Computed values

* Co1 Si2 (Fm-3m, No. 225), fluorite structure, [111] tension superimposed on a constant hydrostatic tension of 2 GPa, other stress components relaxed, stress and strain relative to the hydrostatic state: r2SCAN (remark: the structure may change to another form before the highest stress; past the first instability in r2SCAN) volume change (at 25% tensile strain) 12.2 %, volume change (at 27.5% tensile strain) 13.6 %, volume change (at 30% tensile strain) 15.0 %, volume change (at 32.5% tensile strain) 16.1 %, volume change (at 35% tensile strain) 17.1 %, volume change (at 37.5% tensile strain) 17.4 %
* Ga1 N1, calcium-vacancy pair (Ca_Ga–v_N), spin-polarized, total moment 1 μB at charge state +1 and 0 μB at charge state 0: DD-r2SCAN (remark: such values missed their lab check) relaxation energy (charge +1, from the geometry of charge 0) 0.89 eV, Huang Rhys factor (charge +1, from the geometry of charge 0) 39, effective phonon energy (charge +1, along the +1/0 configuration coordinate) 20 meV, relaxation energy (charge 0, from the geometry of charge +1) 0.98 eV, Huang Rhys factor (charge 0, from the geometry of charge +1) 38, effective phonon energy (charge 0, along the +1/0 configuration coordinate) 23 meV